Relaxed structures from a DFT study of CoCp(CO)2 adsorbed on a free sheet of graphene

They can include metastable forms and reference structures, such as a clean host or a free molecule. Learned potentials proposed many of the starting structures, and made any amorphous part.

A slab (C57CoH5O2), relaxed in r2SCAN+rVV10 with the first atom held:
65
Lattice="12.2736 0 0 -6.1368 10.6293 0 0 0 21" pbc="T T F"
C 0 0 5.001
C 2.454 -0.001 5.022
C 4.908 -0.001 5.044
C 7.363 0 5.041
C 9.819 0 5.017
C 0 1.417 5.009
C 2.454 1.417 5.031
C 4.909 1.417 5.049
C 7.364 1.417 5.047
C 9.819 1.417 5.028
C -1.227 2.126 5.024
C 1.226 2.125 5.026
C 3.681 2.125 5.046
C 8.591 2.126 5.044
C -1.227 3.542 5.041
C 1.227 3.542 5.043
C -0.001 4.251 5.047
C 4.909 5.669 5.049
C -3.682 6.378 5.049
C 3.681 6.377 5.044
C 6.137 6.378 5.042
C -3.682 7.795 5.037
C -1.228 7.795 5.048
C 1.226 7.794 5.045
C 3.682 7.795 5.028
C 6.137 7.796 5.023
C -4.909 8.504 5.021
C -2.455 8.504 5.039
C -0.001 8.503 5.046
C 2.454 8.503 5.031
C 4.909 8.504 5.013
C -4.91 9.921 5.01
C -2.456 9.92 5.034
C -0.001 9.92 5.045
C 2.454 9.921 5.028
C 4.91 9.921 5.004
C 6.136 2.126 5.053
C 3.681 3.542 5.052
C 6.136 3.543 5.056
C 8.591 3.543 5.051
C -2.455 4.251 5.05
C 2.454 4.251 5.051
C 4.909 4.251 5.056
C 7.364 4.252 5.056
C -2.455 5.669 5.053
C -0.001 5.668 5.053
C 2.454 5.668 5.051
C 7.364 5.669 5.051
C -1.228 6.377 5.052
C 1.226 6.377 5.051
H 3.384 9.262 7.576
H 5.152 7.237 7.702
O -3.595 9.353 8.117
O -0.098 1.928 8.183
C -0.147 0.802 8.419
C 4.004 9.001 8.418
C -4.705 9.515 8.379
C 4.926 7.944 8.486
Co 5.923 9.759 8.795
C 4.065 9.71 9.668
C 5.554 7.989 9.782
H 3.49 10.589 9.913
H 6.325 7.316 10.124
C 4.991 9.055 10.526
H 5.247 9.342 11.533
